## NbRu2Sn (space group No. 139)
DFT (r2SCAN) results
ρλ along the worst axis: 37.6 ×10⁻¹⁶ Ω m²

## IrRh3Zr4 (space group No. 139)
DFT (r2SCAN) results
ρλ along the worst axis: 8.29 ×10⁻¹⁶ Ω m²